First-principles data

We ran PBEsol on AlInSb2 [#115] and found that its mean atomic volume is 32 Å3/atom.
When MoGaAs [#107] is calculated with PET-OMat-S (machine-learned potential), the polycrystalline shear modulus in the Voigt-Reuss-Hill approximation is 121.2 GPa, the Hill-averaged Young's modulus is 283.5 GPa, the elastic stiffness constant C11 is 301.2 GPa, the elastic stiffness constant C12 is 100.3 GPa, the elastic stiffness constant C13 is 57.65 GPa and the elastic stiffness constant C33 is 262.8 GPa.